DFT results

crystal & case & functional & remark & log10 of the equilibrium fractional coverage by the intact molecule, ignoring reactions (250 °C) \\
\hline
amorphous SiO2 with 4.1 OH per nm² & RuO4 adsorbed on a full inhibitor layer of benzotriazole (bound by benzotriazole + OH* → C6H4N3* + H2O; 2.1 per nm²), less one molecule per cell,, 1.45 nm² cell, gas at 10 Pa & transition-state theory on r2SCAN+rVV10 & not checked against measurements; one patch of a glass that a learned potential made; the reference layer relaxed to a lower form; the slab has a lower form; with estimated vibrations & -7.5 \\
amorphous Si$_3$N$_4$ surface with 4.3 NH$_2$ nm⁻² and 4.3 NH nm⁻² & Ge2H6 adsorbed, surface cell area 1.16 nm², p = 10 Pa & transition-state theory on r2SCAN+rVV10 & not checked against measurements; one patch of a glass that a learned potential made; the slab has a lower form & -8.0 \\
clean (0001) facet of Ru & AlCl3 adsorbed on a full inhibitor layer of butanethiol (bound by BuSH → C4H9S* + ½ H2; 5.7 per nm²), less one molecule per cell,, surface cell area 1.57 nm², p = 10 Pa & transition-state theory on optB88-vdW//r2SCAN+rVV10 & not checked against measurements; with estimated vibrations & 0.0 \\
clean (110) facet of W & bis(acetylacetonato)dioxomolybdenum adsorbed on a full inhibitor layer of aniline (bound by aniline → C6H6N* + ½ H2; 2.0 per nm²), surface cell area 1.48 nm², p = 10 Pa & transition-state theory on r2SCAN+rVV10 & not checked against measurements; with estimated vibrations & 0.0 \\